DFT results

Q: What does TM give for trigonal PtNi2Al3 (No. 164) (remark: doubtful: it includes the strain energy of another functional's geometry)?
A: The enthalpy of formation is -0.73 eV/atom.

Q: What does PBEsol+D3(BJ)-ATM give for tetragonal HfTi3Ir2Al16 (No. 107)?
A: The enthalpy of formation is -0.47 eV/atom.

Task: estimate the HSE06 result for PtPd4 (I4/m) (remark: doubtful: it includes the strain energy of another functional's geometry).
Answer: enthalpy of formation -0.01 eV/atom

Task: estimate the LDA result for monoclinic Pt3SeS5 (No. 8) (remark: doubtful: it includes the strain energy of another functional's geometry).
Answer: enthalpy of formation -0.51 eV/atom

Task: estimate the BEEF-vdW result for La2Cd3Ga2 (C2/m) (remark: doubtful: it includes the strain energy of another functional's geometry).
Answer: enthalpy of formation -0.40 eV/atom

Q: What does r2SCAN+D3(BJ)-ATM give for tetragonal sodium alanate?
A: The enthalpy of formation is -0.22 eV/atom.
As measured, it has a formation enthalpy of -115.5 kJ/mol (298 K).

Task: estimate the MACE-MPA-0 (machine-learned potential) result for monoclinic Ag2Sn2SiGeSe8 (No. 5).
Answer: enthalpy of formation -0.29 eV/atom

Q: What does LDA give for tetragonal PbCl2F (No. 139)?
A: The enthalpy of formation is -1.36 eV/atom.

Task: estimate the r²SCAN result for rhombohedral Cd4HgSe5 (No. 160).
Answer: enthalpy of formation -0.65 eV/atom

Task: estimate the r²SCAN result for tetragonal FeCoNi3 (No. 107).
Answer: enthalpy of formation -0.02 eV/atom

Task: estimate the SevenNet-0 (machine-learned potential) result for cubic Y3ScAl4 (No. 229).
Answer: enthalpy of formation -0.43 eV/atom

Q: What does r²SCAN give for AuSn2Sb (R-3m)?
A: The enthalpy of formation is -0.03 eV/atom.